First-principles data

r²SCAN+DMFT at 600 K with a fixed double counting, paramagnetic, with an assumed rate for phonons run on Mn2Ga3 (P4/m) finished: DMFT resistivity at 600 K = 189 μΩ-cm, S (DMFT, 600 K) = 0.6 μV K⁻¹
r²SCAN+DMFT at 600 K with a fixed double counting, paramagnetic, with an assumed rate for phonons run on TbFeGe (P4/nmm), double counting: fixed, bands: r2scan, kelvin: 600 finished: DMFT resistivity at 600 K = 176 μΩ-cm
r²SCAN+DMFT at 600 K with a fixed double counting, paramagnetic, with an assumed rate for phonons run on Heusler Co2MnSi (Fm-3m) finished: DMFT resistivity at 600 K = 170 μΩ-cm, S (DMFT, 600 K) = -25.2 μV K⁻¹
r²SCAN+DMFT at 600 K with a fixed double counting, paramagnetic, with an assumed rate for phonons run on RbMn₂S₄ (P2/m) finished: DMFT resistivity at 600 K = 576 μΩ-cm
r²SCAN+DMFT at 600 K with a fixed double counting, paramagnetic, with an assumed rate for phonons run on Dy₂Fe₁₅Co₂C (C2/m) finished: DMFT resistivity at 600 K = 96 μΩ-cm
r²SCAN+DMFT at 600 K, paramagnetic, with an assumed rate for phonons run on Sc₂Ti₂N₃ (C2/m) (remark: with mostly assumed scattering) finished: DMFT resistivity at 600 K = 93 μΩ-cm, S (DMFT, 600 K) = 0.8 μV K⁻¹
r²SCAN+DMFT at 600 K with a fixed double counting, paramagnetic, with an assumed rate for phonons run on Zr₂MnFe₃ (R-3m) finished: DMFT resistivity at 600 K = 108 μΩ-cm
r²SCAN+DMFT at 600 K with a fixed double counting, paramagnetic, with an assumed rate for phonons run on inverse Heusler Fe₂CoAl finished: DMFT resistivity at 600 K = 205 μΩ-cm, S (DMFT, 600 K) = -16.2 μV K⁻¹
r²SCAN+DMFT at 600 K with a fixed double counting, paramagnetic, with an assumed rate for phonons run on Co2FeAl (Fm-3m) finished: DMFT resistivity at 600 K = 209 μΩ-cm, paramagnetic DMFT Seebeck coefficient at 600 K = -24 μV K⁻¹
r²SCAN+DMFT at 600 K with a fixed double counting, paramagnetic, with an assumed rate for phonons run on VFe₄Co (P4/mmm) finished: DMFT resistivity at 600 K = 113 μΩ-cm, paramagnetic DMFT Seebeck coefficient at 600 K = -8 μV K⁻¹
r²SCAN+DMFT at 600 K with a fixed double counting, paramagnetic, with an assumed rate for phonons run on Fe8In2Sn (C2/m) finished: DMFT resistivity at 600 K = 162 μΩ-cm, paramagnetic DMFT Seebeck coefficient at 600 K = -2 μV K⁻¹
r²SCAN+DMFT at 600 K with a fixed double counting, paramagnetic, with an assumed rate for phonons run on Mn₆RuRh (P4/mmm) finished: DMFT resistivity at 600 K = 110 μΩ-cm, paramagnetic DMFT Seebeck coefficient at 600 K = -2 μV K⁻¹
r²SCAN+DMFT at 600 K with a fixed double counting, paramagnetic, with an assumed rate for phonons run on Fe₃Ni₂ (P4/mmm) finished: DMFT resistivity at 600 K = 74 μΩ-cm, paramagnetic DMFT Seebeck coefficient at 600 K = -3 μV K⁻¹
r²SCAN+DMFT at 600 K with a fixed double counting, paramagnetic, with an assumed rate for phonons run on Mn₃Pt₅ (Cmmm) finished: DMFT resistivity at 600 K = 78 μΩ-cm, S (DMFT, 600 K) = 14.4 μV K⁻¹
r²SCAN+DMFT at 600 K with a fixed double counting, paramagnetic, with an assumed rate for phonons run on B2 FeCo (Pm-3m), double counting: fixed, bands: r2scan, kelvin: 600 finished: DMFT resistivity at 600 K = 83.2 μΩ-cm, paramagnetic DMFT Seebeck coefficient at 600 K = -4 μV K⁻¹
r²SCAN+DMFT at 600 K with a fixed double counting, paramagnetic, with an assumed rate for phonons run on L10 MnPd (P4/mmm) finished: DMFT resistivity at 600 K = 115 μΩ-cm, paramagnetic DMFT Seebeck coefficient at 600 K = 24 μV K⁻¹